Simulation summary

Dy1 Mn1 Sb2 (space group P4/nmm, #129) was studied in PET-OMat-S (machine-learned potential) (remark: without LO-TO splitting), where its highest zone-center phonon equals 181 cm⁻¹. Within DFT-PBEsol, PtRh3Al (space group Imm2) (remark: without LO-TO splitting) is found to have a highest zone-center phonon of 274 cm⁻¹. Within DFT-PBEsol, Au2 Ge2 Sc3 Zn2 (space group Cm, #8) (remark: without LO-TO splitting) is found to have a highest zone-center phonon of 246 cm⁻¹. Within PET-OMat-S (machine-learned potential), Be4 Se5 Te1 Zn2 (space group P3m1, #156) (remark: without LO-TO splitting) is found to have a highest zone-center phonon of 544 cm⁻¹. Within DFT-PBEsol, Al1 Pd2 Sr1 Zn1 (space group I-4m2, #119) (remark: without LO-TO splitting) is found to have a highest zone-center phonon of 266 cm⁻¹. Within MACE-MPA-0 (machine-learned potential), K2SrO2 (space group P-3m1) (remark: without LO-TO splitting) is found to have a highest zone-center phonon of 341 cm⁻¹. Within SevenNet-0 (machine-learned potential), Nb7 Rh6 (space group R-3m, #166) (remark: without LO-TO splitting) is found to have a highest zone-center phonon of 283 cm⁻¹. Within MACE-MPA-0 (machine-learned potential), ZrNbFe2Ir2Ga2 (space group P-4m2) (remark: without LO-TO splitting) is found to have a highest zone-center phonon of 212 cm⁻¹. Within PET-MAD-S 1.6 (machine-learned potential), Hg1 Pb3 Se2 Te2 (space group R3m, #160) (remark: without LO-TO splitting) is found to have a highest zone-center phonon of 137 cm⁻¹. Within PET-OMat-S (machine-learned potential), C1 Ga1 Mn1 Zr1 (space group P-6m2, #187) (remark: without LO-TO splitting) is found to have a highest zone-center phonon of 586 cm⁻¹. Cd1 Co6 Li2 Si3 (space group Cmmm, #65) was studied in DFT-PBEsol (remark: without LO-TO splitting), where its highest zone-center phonon equals 453 cm⁻¹. Mg2 Pb1 Se4 Sn1 (space group R3m, #160) was studied in PET-OMat-S (machine-learned potential) (remark: without LO-TO splitting), where its highest zone-center phonon equals 282 cm⁻¹. Within PET-OMAD-S (machine-learned potential), In2PbC (space group P63/mmc) (remark: without LO-TO splitting) is found to have a highest zone-center phonon of 330 cm⁻¹. Ba2SrWS6 (space group C2/m) was studied in SG4 (remark: without LO-TO splitting), where its highest zone-center phonon equals 422 cm⁻¹. Cd2 Cl6 Sr1 (space group C2/m, #12) was studied in SevenNet-l3i5+D3(BJ) (machine-learned potential) (remark: without LO-TO splitting), where its highest zone-center phonon equals 250 cm⁻¹. Y2WMoSi2C (space group Cm) was studied in PET-OMAD-S (machine-learned potential) (remark: without LO-TO splitting), where its highest zone-center phonon equals 751 cm⁻¹. Rh1 Ti8 (space group I4/mmm, #139) was studied in MACE-MPA-0 (machine-learned potential) (remark: without LO-TO splitting), where its highest zone-center phonon equals 226 cm⁻¹. Co2 Cr1 Mo4 W5 (space group C2/m, #12) was studied in PET-OMat-S (machine-learned potential) (remark: without LO-TO splitting), where its highest zone-center phonon equals 348 cm⁻¹. Cd1 Sn4 Te5 (space group P-6m2, #187) was studied in PET-MAD-S 1.6 (machine-learned potential) (remark: without LO-TO splitting), where its highest zone-center phonon equals 125 cm⁻¹. Within SevenNet-0 (machine-learned potential), Fe1 Ta4 Ti1 (space group C2/m, #12) (remark: without LO-TO splitting) is found to have a highest zone-center phonon of 213 cm⁻¹. Within DFT-HSE06, Cu5 Hg1 (space group P-62m, #189) (remark: without LO-TO splitting) is found to have a highest zone-center phonon of 202 cm⁻¹. Within PET-OMat-S (machine-learned potential), Co3 Cu3 Sn2 (space group Pmmm, #47) (remark: without LO-TO splitting) is found to have a highest zone-center phonon of 228 cm⁻¹. La2 Pt1 (space group Pnma, #62) was studied in PET-MAD-S 1.6 (machine-learned potential) (remark: without LO-TO splitting), where its highest zone-center phonon equals 122 cm⁻¹. Within PET-MAD-S 1.6 (machine-learned potential), Mg1 N5 Zr4 (space group Immm, #71) (remark: without LO-TO splitting) is found to have a highest zone-center phonon of 528 cm⁻¹.